Within harmonic transition-state theory on optB88-vdW//rev-vdW-DF2, the reaction Ti(N(CH3)2)(NH3)* → Ti(HN(CH3)2)(NH2)* on N/Ti-terminated TiN(100) (remark: the same calculation in rev-vdW-DF2 missed its lab check on barriers) is found to have a log10 of the forward rate constant in s⁻¹ (200 °C) of 2.2, a log10 of the forward rate constant in s⁻¹ (300 °C) of 4.2, a log10 of the forward rate constant in s⁻¹ (400 °C) of 5.6 and a log10 of the backward rate constant in s⁻¹ (300 °C) of 3.8.